Computed values

Within MACE-MPA-0 (machine-learned potential), Mg₅Al₃ in Amm2 is found to have a cell volume per atom of 20 Å³ per atom. Within PBEsol+D3(BJ), Al₂NP(112̄0) in P3m1 (6.9-Å-thick slab) is found to have a conduction band minimum below the vacuum level of 3.7 eV. Within MS2, Al₂GaNP₂(112̄0) in P3m1 (5.5-Å-thick slab) is found to have a calculated bandgap energy of 0.9 eV. A neutral S interstitial in demicheleite-(Cl) (BiSCl) in Pnma (24-atom cell) was studied in PBE+D3(BJ), where its maximum host-atom displacement equals 0.682 angstrom. The (001) surface of Nb2MoSi6 in C222 (19.6 Å film) was studied in optB86b-vdW (remark: doubtful: it includes the strain energy of another functional's geometry), where its surface energy γ equals 2.4 J/m^2. Within r²SCAN, ordered Mg₂Si₀.₇₅Ge₀.₂₅ in Pm3̄m is found to have a ΔH_f of -0.2 eV atom⁻¹. Within GGA-PBEsol, an O atom occupying a N lattice site (site 1 of 2) in β-tin(IV) nitride in P6₃/m (1 in every 16 substituted) (remark: doubtful) is found to have a total magnetization of the cell of 0.115 Bohr magnetons and a maximum site-projected spin moment of 0.004 Bohr magnetons. Within r²SCAN, AlBNSb(112̄0) in P3m1 (3.4-Å-thick slab) is found to have an average distance from each atom to its closest neighbor of 1.719 angstrom, a distance between the top and bottom atomic planes of the slab of 2.765 angstrom and a closest atom–atom distance of 1.404 angstrom.